DFT results

We ran TASK on r²SCAN geometries on β-Ga2O3 (C2/m) containing Hf_Ga defects at 9.5×10²⁰ cm⁻³ (2.5% of all Ga sites) (r2SCAN cell dimensions of the dopant-free crystal, periodic neutral dopants on 6-coordinate sites with O ligands, spin-orbit effects excluded) (remark: the same calculation in HSE06 missed its lab check) and found that its optical effective mass along a (undoped host with as many electrons in rigid bands) is 0.456 m_e, its optical effective mass along b (undoped host with as many electrons in rigid bands) is 0.433 m_e and its optical effective mass normal to a and b (undoped host with as many electrons in rigid bands) is 0.427 m_e.

When β-Ga2O3 (C2/m) containing Cl_O defects at 6.3×10²⁰ cm⁻³ (1.11% of all O sites) (periodic array of neutral dopants, site beside 3 Ga (1 of them tetrahedral), at the undoped r2SCAN lattice, no spin-orbit coupling) is calculated with TASK on r²SCAN geometries (remark: the same calculation in HSE06 missed its lab check), the optical effective mass along a (undoped host with as many electrons in rigid bands) is 0.421 m_e, the optical effective mass along b (undoped host with as many electrons in rigid bands) is 0.403 m_e and the optical effective mass normal to a and b (undoped host with as many electrons in rigid bands) is 0.396 m_e.

When β-Ga2O3 (C2/m) with substitutional Sn_Ga at a concentration of 1.6×10²¹ cm⁻³ (4.17% of Ga sites) (charge-neutral periodic doping, site bonded to 6 oxygen atoms, cell fixed to the undoped r2SCAN lattice, dopant site symmetry m, no spin-orbit interaction) is calculated with LAK on r²SCAN geometries (remark: the same calculation in HSE06 missed its lab check), the optical effective mass along a (undoped host with as many electrons in rigid bands) is 0.498 m_e, the optical effective mass along b (undoped host with as many electrons in rigid bands) is 0.478 m_e and the optical effective mass normal to a and b (undoped host with as many electrons in rigid bands) is 0.475 m_e.

We ran LAK on r²SCAN geometries on β-Ga2O3 (C2/m) containing Sn_Ga defects at 9.5×10²⁰ cm⁻³ (2.5% of all Ga sites) (r2SCAN cell dimensions of the dopant-free crystal, periodic neutral dopants on 6-coordinate sites with O ligands, spin-orbit effects excluded) (remark: the same calculation in HSE06 missed its lab check) and found that its optical effective mass along a (undoped host with as many electrons in rigid bands) is 0.436 m_e, its optical effective mass along b (undoped host with as many electrons in rigid bands) is 0.425 m_e and its optical effective mass normal to a and b (undoped host with as many electrons in rigid bands) is 0.419 m_e.